crystal & space group & method & atomic volume [Å³ per atom] \\
\hline
orthorhombic Ti2Rh5Si & Pbam & r²SCAN & 14 \\
orthorhombic Sc3PdGa & Cmcm & r²SCAN & 20 \\